Calculated properties

At the r²SCAN+rVV10 level, trimethylaluminium adsorbed on amorphous HfO<sub>2</sub> with 6.7 OH/nm² (1.19 nm² cell) (remark: one patch of a glass that a learned potential made) shows a change in the cell's dipole moment on adsorption (positive if its positive end points outward) of -0.27 e Å, a zero-point energy correction to the adsorption energy of 0.09 eV and a harmonic adsorption entropy at 250 °C and 1 bar of -210 J/(mol K).
At the scalar-relativistic r²SCAN level, an isolated Li⁰–Xe⁰ atom pair (lowest electronic state found, the interaction energy over the bare nuclei's repulsion) (remark: not checked against measurements) shows a ratio of the interatomic potential to the unscreened nuclear Coulomb repulsion at 2.4 Å of 0.000478, a ratio of the interatomic potential to the unscreened nuclear Coulomb repulsion at 2.6 Å of 0.000298, a ratio of the interatomic potential to the unscreened nuclear Coulomb repulsion at 2.8 Å of 0.000198, a ratio of the interatomic potential to the unscreened nuclear Coulomb repulsion at 3 Å of 0.000138, a ratio of the interatomic potential to the unscreened nuclear Coulomb repulsion at 3.25 Å of 8.59e-05 and a ratio of the interatomic potential to the unscreened nuclear Coulomb repulsion at 3.5 Å of 4.54e-05.
According to rev-vdW-DF2, the reaction Al(CH3CH(CH2)CH3)Cl* → AlCl* + CH3CH(CH2)CH3* on Al/Rh-terminated RhAl(110) (remark: this method missed its lab check) has an energy barrier for the surface reaction from the adsorbed initial state of 0.45 eV.
At the optB86b-vdW on r²SCAN geometries level, dissolved Au in TaC (Fm-3m) (rich limits set by the pure elements or spontaneous vacancies, ignoring other compounds) (remark: not checked against measurements) shows a Ta-rich equilibrium activation enthalpy of interstitial diffusion, with its most stable site as the zero of energy of 8.85 eV and a C-rich equilibrium activation enthalpy of interstitial diffusion, with its most stable site as the zero of energy of 8.25 eV.